First-principles data

Task: estimate the DD-PBE0 result for substitutional N at the O site in low-density amorphous InGaZnO4 (ρ = 4.75 g/cm³) (mean over sites) (remark: a learned potential made the glass; not checked against measurements, and a related check on crystals missed; a single hole may be bound too weakly).
Answer: (+1/0) level's depth below the conduction band minimum 1.93 eV, (0/-1) level's depth below the conduction band minimum 1.28 eV, (+1/0) level relative to the valence band maximum 2.22 eV and (0/-1) level relative to the valence band maximum 2.87 eV